At the HSE06 on r2SCAN geometries level, an O atom (bonded to 1 Ga and 2 Zn; 3.37 Å from the defect) at an O vacancy holding one H (charge +1; as H on metal; the missing O was bonded to 2 Ga and 1 Zn; nearest metals Ga at 1.8 Å, Zn at 2.0 Å, Ga at 2.8 Å, Ga at 3.5 Å and Ga at 3.6 Å) in amorphous gallium zinc oxide with an atomic Ga:Zn ratio of 1:1 (remark: such values missed their lab check; a learned potential made the glass) shows a ¹⁷O quadrupole coupling constant (C_Q) of -5.03 MHz.
According to r²SCAN, an O atom (neighbours Ga at 1.83 Å (which has 4 O), Ga at 1.85 Å (4 O), Ga at 1.86 Å (5 O); 2.79 Å from the defect) at an O vacancy (charge +2; the missing O was bonded to 2 Ga; nearest metals Ga at 2.5 Å, Ga at 2.9 Å, Ga at 3.2 Å, Ga at 3.4 Å and Ga at 3.6 Å) in Ga₂O₃ with an amorphous structure (remark: such values missed their lab check; a learned potential made the glass; includes a lasting rearrangement of the glass) has a ¹⁷O quadrupole coupling constant (C_Q) of 6.53 MHz and an EFG tensor asymmetry of 0.36.
According to r²SCAN, an O atom (bonded to 4 In; 3.44 Å from the defect) at interstitial H (charge +1; as a hydroxyl; nearest metals Zn at 2.5 Å, In at 2.6 Å, In at 2.7 Å, In at 2.9 Å and In at 3.1 Å) in amorphous indium zinc oxide with an atomic In:Zn ratio of 5:1 (remark: such values missed their lab check; a learned potential made the glass) has a ¹⁷O quadrupole coupling constant (C_Q) of -2.29 MHz and an EFG tensor asymmetry of 0.52.
According to LAK on r2SCAN geometries, an O atom (bonded to 4 Zn; 2.73 Å from the defect) at an O vacancy holding two H (charge 0; as two H on metals; the missing O was bonded to 1 Ga and 3 Zn; nearest metals Ga at 1.8 Å, Zn at 2.1 Å, Zn at 2.2 Å, Zn at 3.1 Å and Zn at 3.2 Å) in amorphous gallium zinc oxide with an atomic Ga:Zn ratio of 1:2 (remark: such values missed their lab check; a learned potential made the glass; includes a lasting rearrangement of the glass) has a ¹⁷O quadrupole coupling constant (C_Q) of -2.30 MHz.
At the LAK on r2SCAN geometries level, an O atom (bonded to 3 Ga; 2.78 Å from the defect) at an O vacancy (charge +2; the missing O was bonded to 3 Ga; nearest metals Ga at 2.2 Å, Ga at 2.5 Å, Ga at 2.6 Å, Ga at 3.1 Å and Zn at 3.1 Å) in amorphous gallium zinc oxide with an atomic Ga:Zn ratio of 5:1 (remark: such values missed their lab check; a learned potential made the glass) shows a ¹⁷O quadrupole coupling constant (C_Q) of 4.08 MHz.
At the r2SCAN with semicore states level, an O atom (bonded to 4 In at 2.12 to 2.49 Å) in amorphous In-Ga-Zn-O (In:Ga:Zn = 10:1:1) (melt-quench model no. 6, without defects) (remark: such values missed their lab check; a learned potential made the glass) shows a ¹⁷O quadrupole coupling constant (C_Q) of -3.28 MHz.
At the r²SCAN level, an O atom (bonded to 2 Ga and 1 Zn; 3.49 Å from the defect) at an O vacancy (charge +2; the missing O was bonded to 3 Ga; nearest metals Ga at 2.7 Å, Ga at 2.7 Å, Ga at 3.3 Å, Zn at 3.3 Å and Ga at 3.3 Å) in amorphous gallium zinc oxide with an atomic Ga:Zn ratio of 2:1 (remark: such values missed their lab check; a learned potential made the glass; the sign means little, as η is near 1) shows a ¹⁷O quadrupole coupling constant (C_Q) of 4.96 MHz and an EFG tensor asymmetry of 1.
According to LAK on r2SCAN geometries, an O atom (bonded to 1 In and 2 Ga; 3.28 Å from the defect) at an O vacancy holding one H (charge -1; as H on metal; the missing O was bonded to 2 Ga and 1 Zn; nearest metals Zn at 1.6 Å, Ga at 1.7 Å, Ga at 1.9 Å, Ga at 3.2 Å and Ga at 3.2 Å) in amorphous In-Ga-Zn oxide (In:Ga:Zn = 1:4:1) (remark: such values missed their lab check; a learned potential made the glass; metals trap two of the electrons, and in HSE06 such forms are almost never as stable as charge +1) has a ¹⁷O quadrupole coupling constant (C_Q) of 4.80 MHz.
At the HSE06 on r2SCAN geometries level, an O atom (bonded to 1 Ga and 3 Zn; 3.74 Å from the defect) at an O vacancy (charge 0; the missing O was bonded to 2 Ga and 1 Zn; nearest metals Ga at 1.5 Å, Ga at 1.5 Å, Zn at 2.1 Å, Zn at 3.0 Å and Zn at 3.4 Å) in amorphous Ga-Zn oxide (Ga:Zn = 1:5) (remark: such values missed their lab check; a learned potential made the glass; the sign means little, as η is near 1) shows a ¹⁷O quadrupole coupling constant (C_Q) of -2.46 MHz.
According to HSE06 on r2SCAN geometries, an O atom (neighbours Ga at 1.82 Å (which has 5 O), In at 2.19 Å (5 O), In at 2.23 Å (6 O), In at 2.58 Å (7 O); 2.36 Å from the defect) at an O vacancy with one H 2.4 Å away (charge -1; as H on metal; the missing O was bonded to 1 In and 2 Ga; the metals nearest to the vacant site are Ga at 1.3 Å, In at 1.9 Å, Ga at 2.2 Å, Ga at 3.6 Å and In at 3.6 Å) in amorphous indium gallium oxide with an atomic In:Ga ratio of 1:1 (remark: such values missed their lab check; a learned potential made the glass; metals trap two of the electrons, and in HSE06 such forms are almost never as stable as charge +1) has a ¹⁷O quadrupole coupling constant (C_Q) of 2.42 MHz and an EFG tensor asymmetry of 0.34.
According to r2SCAN with semicore states, an O atom (bonded to 1 In and 3 Zn at 2.00 to 2.06 Å) in amorphous indium zinc oxide with an atomic In:Zn ratio of 1:3 (melt-quench model no. 7, without defects) (remark: such values missed their lab check; a learned potential made the glass) has a ¹⁷O quadrupole coupling constant (C_Q) of 2.58 MHz.
At the HSE06 on r2SCAN geometries level, an O atom (bonded to 1 In and 2 Ga; 3.63 Å from the defect) at interstitial H (charge -1; as a hydroxyl; nearest metals In at 2.5 Å, In at 2.5 Å, In at 2.5 Å, Ga at 2.9 Å and Ga at 3.1 Å) in amorphous indium gallium oxide with an atomic In:Ga ratio of 1:2 (remark: such values missed their lab check; a learned potential made the glass; metals trap two of the electrons, and in HSE06 such forms are almost never as stable as charge +1; includes a lasting rearrangement of the glass) shows a ¹⁷O quadrupole coupling constant (C_Q) of -3.65 MHz.